Simulation summary

Task: estimate the harmonic transition-state theory on RPBE//rev-vdW-DF2 result for CH3OH* + Cl* → CH3O* + HCl* on Mo(111) (remark: freeing the products takes more than this barrier; a lower minimum lies just before the saddle; no saddle was found on the path; a reactant or product has no intact minimum).
Answer: log10 of the forward rate constant in site⁻¹ s⁻¹ at 200 °C and unit coverages 2.7, log10 of the forward rate constant in site⁻¹ s⁻¹ at 300 °C and unit coverages 4.8 and log10 of the forward rate constant in site⁻¹ s⁻¹ at 400 °C and unit coverages 6.3

Task: estimate the harmonic transition-state theory on rev-vdW-DF2 result for the bond scission of adsorbed CH2OH that gives CHOH* and H* on ruthenium (10-11) (remark: this method missed its lab check on barriers).
Answer: log10 of the rate constant of the forward reaction in s⁻¹ at 200 °C 10.6, log10 of the rate constant of the forward reaction in s⁻¹ at 300 °C 11.0, log10 of the rate constant of the forward reaction in s⁻¹ at 400 °C 11.4 and log10 of the backward rate constant in site⁻¹ s⁻¹ at 300 °C and unit coverages 7.2